Simulation summary

When Zr2Hf2PtSe10 (P3m1) is calculated with HSE06 (remark: doubtful: it includes the strain energy of another functional's geometry), the E_form is -1.33 eV atom⁻¹.
When Sn4SiCGe4 (P1) is calculated with PET-OMAD-S (machine-learned potential), the E_form is 0.20 eV atom⁻¹.
When ScSb2 (P4/nmm) is calculated with PBEsol, the E_form is -0.58 eV atom⁻¹.
We ran PBEsol on GaTlF6 (R-3) and found that its E_form is -2.21 eV atom⁻¹.
When BiVO3 (R3c) is calculated with vdW-DF-C09 (remark: doubtful: it includes the strain energy of another functional's geometry), the E_form is -1.92 eV atom⁻¹.
When BaKBiTe3 (P2_1/m) is calculated with PBEsol, the E_form is -0.95 eV atom⁻¹.
When CsZnH3 (Pm-3m) is calculated with PBEsol, the E_form is -0.02 eV atom⁻¹.
When Pb4Nb2O9 (P6_3/m) is calculated with PBEsol, the E_form is -1.89 eV atom⁻¹.
When GeSn4S7Se3 (P3m1) is calculated with rev-vdW-DF2, the E_form is -0.40 eV atom⁻¹.
We ran PET-MAD-S 1.6 (machine-learned potential) on a 2D sheet of SnInScTe4 and found that its E_form is -0.70 eV atom⁻¹.
When AgMnTiS4 (Imma) is calculated with r2SCAN+rVV10 (remark: doubtful: it includes the strain energy of another functional's geometry), the E_form is -1.08 eV atom⁻¹.
We ran r2SCAN on CrMoPt6 (P-6m2) (remark: doubtful: two programs disagree under PBEsol) and found that its E_form is -0.27 eV atom⁻¹.
We ran HSE06 on SrAgTeCl (P4/nmm) and found that its E_form is -1.52 eV atom⁻¹.
When ZnSnS2 (Pmmm) is calculated with PBEsol, the E_form is -0.44 eV atom⁻¹.
We ran r2SCAN+SOC on CsLuTe2 (P6_3/mmc) and found that its E_form is -1.57 eV atom⁻¹.
We ran mBEEF on PNO2F6 (C2/m) (remark: doubtful: it includes the strain energy of another functional's geometry) and found that its E_form is -1.89 eV atom⁻¹.